{"formula": "decomposition of adsorbed Mo(HBr)(NH2)Br3 to adsorbed Mo(NH2)Br3 and HBr over the Mo/N-terminated (001) surface of β-Mo2N", "xc": "RPBE//rev-vdW-DF2", "remark": "this method puts whole depositions too far uphill", "reaction energy E_rxn, non-interacting separate adsorbates [eV]": -0.12}
{"formula": "diamond cubic Si", "sg": "Fd-3m", "case": "Al on Si's site next to Al on Si's site, charge -1, spin 1/2, about D3d symmetry, nucleus: Si with 3 Si at 2.34 to 2.35 Å and 1 Al at 2.40 Å, 2.4 Å from the atom with the most spin, mean of 6 alike", "xc": "HSE06", "remark": "the isotropic part lacks core polarization", "Si-29 contact hyperfine constant [MHz]": -9.26, "axial spin-dipolar term b of the ²⁹Si A-tensor (A∥ = a_iso + 2b) [MHz]": -2.78}
{"formula": "wurtzite Al0.67Sc0.33N(0001) capacitor with short-circuited Mo(110) electrodes", "case": "8 cation planes thick, ordered alloy with zigzag chains of the rarer cation, bcc Mo strained to fit the film, abrupt single-domain model, with 2/3 N added for each outermost cation at its top interface, at the top electrode", "xc": "TASK on r2SCAN+rVV10 geometries", "remark": "the same calculation in r2SCAN+rVV10 missed its lab check; an electrode reconstructed; includes any change in the interface's bonding", "n-type SBH difference between polarization states (away from minus toward the electrode) [eV]": 0.21}
{"formula": "hydroxylated monoclinic HfO2(001), with 7.6 bridging OH per nm²", "case": "Si atom (in C3H9Si; bonded to 3 C, and to O of the surface) of reacted SiMe3Cl (split into C3H9Si (on O) and Cl (on Hf)), coverage 0.95 per nm²", "xc": "PBEsol ΔSCF on r2SCAN+rVV10 geometries", "remark": "not checked against measurements; other products may be lower", "Si 2p3/2 binding energy minus that of Si bonded to 3 C and one Cl in Si(CH3)3Cl gas [eV]": -1.07}
{"formula": "aqueous reaction HF + Si(OH)3(OSiF2(OSi(OH)3)) → Si(OH)4 + Si(OH)3(OSiF3)", "case": "undissociated solutes at 1 mol L⁻¹ in pure water, no explicit solvent molecules", "xc": "LC-ωPBE-D3(BJ)/SMD//B3LYP-D4", "remark": "checked against only a few measurements; the continuum hydrates HF too weakly", "reaction Gibbs energy Δ_rG at 25 °C [kJ mol⁻¹]": -13.8}
{"formula": "In-Zn-O in the amorphous phase (In:Zn at. ratio 1:2)", "case": "In atom (neighbours O at 2.08, 2.12, 2.14, 2.17 and 2.18 Å; nearest metal Zn at 3.05 Å; 5.16 Å from the defect) at an O vacancy (charge +1; the missing O was bonded to 3 Zn; nearest metals Zn at 1.7 Å, Zn at 1.8 Å, Zn at 2.1 Å, Zn at 2.9 Å and Zn at 3.2 Å)", "xc": "LAK on r2SCAN geometries", "remark": "a learned potential made the glass; it may ionize in a larger cell; this form is never the stable one in HSE06", "local s spin magnetization inside the PAW sphere [electrons]": 0.003, "l = 1 projected spin population in the atom's PAW augmentation sphere [electrons]": 0.003, "d-orbital spin population in the atom's PAW sphere [electrons]": 0.001}
{"formula": "wurtzite GaN", "sg": "P63mc, #186", "case": "(Li_{Ga}–Sn_{Ga}) defect complex, charge 0, C1 symmetry, local vibrational mode: the 3rd highest of 5, in a phonon gap", "xc": "r2SCAN", "kinetic energy distribution (KED) fraction for the Li atom in the defect": 0.30, "normalized kinetic energy distribution (KED) weight in the mode for a neighboring N atom 1.97 Å away from the defect's Li": 0.16, "normalized kinetic energy distribution (KED) weight in the mode for a neighboring N atom 1.98 Å away from the defect's Li": 0.14, "normalized kinetic energy distribution (KED) weight in the mode for a neighboring N atom 2.19 Å away from the defect's Li": 0.11, "polar angle θ of the displacement relative to c (defect Li) [degrees]": 84}
{"formula": "C interstitial at the coincidence-site-lattice interface between NiAl(110) and Si-terminated 3C-SiC(111)", "case": "interfacial solute density of one atom per 1.16 nm², 10:14 surface cells in coincidence at 10.9°, SiC side strained by 1.4% and -0.6%", "xc": "r2SCAN", "remark": "this method missed its lab check; an idealized interface, with no sites tried inside the SiC; includes a transfer of charge that parted faces wouldn't have", "solute-induced change in the work of separation per solute atom in the Rice-Wang model, solute on the SiC side after fracture (negative = embrittling) [eV]": -0.41, "change in ideal work of separation per unit area on solute segregation, solute remaining on the SiC surface [J/m²]": -0.06}